Computed values

Pt5Cu2Ga (Pbam), (100) surface, 13.4 Å film by HISS (remark: doubtful: it includes the strain energy of another functional's geometry) -> surface energy 1.98 J/m2